{"formula": "SnPbHgO2Cl2", "sg": "Cm", "xc": "DFT-r2SCAN", "remark": "doubtful: the cell and its end members may not have kept one structure", "alloy formation enthalpy from the C2/m parent compounds Pb2HgO2Cl2 and Sn2HgO2Cl2 [meV per atom]": -3.890}